DFT results

compound & space group & case & functional & remark & result \\
\hline
Ti$_4$Rh$_3$ & R-3 & neutral vacant rhodium site (VRh), 28 atoms/cell & DFT-PBEsol & - & mean density of states in a window of roughly ±0.4 eV centred on E$_F$ 1.000 states/eV per atom \\
YScAgCu & P4mm & palladium at the copper position (PdCu), site fraction 1/8 & DFT-r2SCAN & - & mean density of states in a window of roughly ±0.4 eV centred on E$_F$ 0.716 states/eV per atom \\
PtSeTe & P3m1 & iron at the platinum position (FePt) (site 2 of 4), 6.25% Fe substitution & optB88-vdW & - & mean density of states in a window of roughly ±0.4 eV centred on E$_F$ 0.385 states/eV per atom; spin polarization near E$_F$ -5.92 %; total magnetic moment per cell 0.436 Bohr magnetons; highest spin moment of any atom 0.487 Bohr magnetons \\
MAX-phase Ta$_2$GaC & - & lithium at the tantalum position (LiTa), site fraction 1/16 & DFT-HSE06 & - & mean density of states in a window of roughly ±0.4 eV centred on E$_F$ 0.256 states/eV per atom \\
Ni$_7$Ag$_2$ & P-31m & - & DFT-r2SCAN & - & mean density of states in a window of roughly ±0.4 eV centred on E$_F$ 1.101 states/eV per atom; spin polarization near E$_F$ -69.64 %; highest spin moment of any atom 0.705 Bohr magnetons \\
hexagonal close-packed magnesium & - & - & DFT (LDA) & - & mean density of states in a window of roughly ±0.4 eV centred on E$_F$ 0.349 states/eV per atom \\
TaVN & P3m1 & Bi substituting for Ta, 1 in 9 & r2SCAN+SOC & - & mean density of states in a window of roughly ±0.4 eV centred on E$_F$ 0.622 states/eV per atom \\
Ta$_3$WS$_7$Se & Cm & - & SOGGA & - & mean density of states in a window of roughly ±0.4 eV centred on E$_F$ 0.501 states/eV per atom \\
Zr$_5$AlSn$_2$ & C2/c & neutral tin antisite on the zirconium site (SnZr) (15-fold site), 32 atoms/cell & SG4 & - & mean density of states in a window of roughly ±0.4 eV centred on E$_F$ 0.855 states/eV per atom \\
ZrNbSe$_2$Te$_2$ & P2/m & antimony at the tellurium position (SbTe), site fraction 1/8 & r2SCAN+D3(BJ)+SOC & - & mean density of states in a window of roughly ±0.4 eV centred on E$_F$ 0.504 states/eV per atom \\
Cu$_5$Si$_2$S$_7$ & P1 & silver at the copper position (AgCu) (site 3 of 3), site fraction 1/10 & vdW-DF2 & - & mean density of states in a window of roughly ±0.4 eV centred on E$_F$ 0.431 states/eV per atom \\
TiNb$_4$WC$_4$ & P-1 & magnesium at the titanium position (MgTi), site fraction 1/4 & DFT-HSE06 & doubtful: the cell isn't fully relaxed & mean density of states in a window of roughly ±0.4 eV centred on E$_F$ 0.275 states/eV per atom \\
HfCo4As2 & P42/mnm & - & DFT-HSE06 & - & mean density of states in a window of roughly ±0.4 eV centred on E$_F$ 0.197 states/eV per atom; spin polarization near E$_F$ 8.84 %; highest spin moment of any atom 1.728 Bohr magnetons \\
FeZrF$_6$ & Fm-3m & neutral vacant fluorine site (VF), 32 atoms/cell & DFT-PBEsol & - & mean density of states in a window of roughly ±0.4 eV centred on E$_F$ 0.468 states/eV per atom; spin polarization near E$_F$ -99.99 %; total magnetic moment per cell 15 Bohr magnetons; highest spin moment of any atom 3.506 Bohr magnetons \\
AuZn$_4$Ga & P4/mmm & silicon at the gallium position (SiGa), site fraction 1/4 & DFT-HSE06 & - & mean density of states in a window of roughly ±0.4 eV centred on E$_F$ 0.206 states/eV per atom \\
γ-Nb4N3 & I4/mmm & Ce substituting for Nb (4-fold site), 12.5% Ce & DFT-r2SCAN & - & mean density of states in a window of roughly ±0.4 eV centred on E$_F$ 0.561 states/eV per atom \\